Computed values

layered perovskite Nb$_2$Sr$_2$O$_7$ in Cmc2$_1$ | r²SCAN | static k value 47.9 [expt.: static permittivity = 48 (at 10 kHz)]
K2SeSO5 in P1 | GW (G₀W₀@HSE06) | calculated smallest direct gap 7.622 eV